Task: estimate the HISS result for an O vacancy with added NH near the interface of amorphous HfO2 on amorphous SiO2 (5.5 Å into the amorphous SiO2 from interface 1) (remark: one site in one model; shallow levels aren't counted).
Answer: stable charge with the Fermi level at the VBM of amorphous HfO2 2 e and stable charge with the Fermi level at the CBM of amorphous HfO2 0.00 e